Task: estimate the r2SCAN result for Mg₂HgCdS₄ [#121] (remark: signs depend on the cell's orientation).
Answer: ionic contribution to the Pockels coefficient r41 2.39 pm/V and ionic contribution to the Pockels coefficient r63 1.63 pm/V